Calculated properties

Q: What does ωB97M-V//ωB97X-D3(BJ) give for I atom loss from gas-phase InClI₂⁻ to give InClI⁻ (remark: not checked against measurements)?
A: The ΔE_diss(0 K) is 1.66 eV.

Q: What does ωB97M-V//ωB97X-D3(BJ) give for the gas-phase dissociation Ni(CO)3(CNMe)⁺ → Ni(CO)3 + CNMe⁺ (CNMe: methyl isocyanide) (remark: not checked against measurements; far from the other functionals; the double hybrid and the other functionals disagree)?
A: The ΔE_diss(0 K) is 5.71 eV.

Task: estimate the ωB97M-V//ωB97X-D3(BJ) result for the gas-phase dissociation Ta(vinyl)Cl4⁺ (rearranged) → TaCl4 + C2H3⁺ (remark: not checked against measurements).
Answer: ΔE_diss(0 K) 2.27 eV

Q: What does ωB97M-V//ωB97X-D3(BJ) give for the breakup of free As(SH)₃⁺ into the SH⁺ fragment ion and its neutral partner As(SH)₂ (remark: not checked against measurements)?
A: The ΔE_diss(0 K) is 4.06 eV.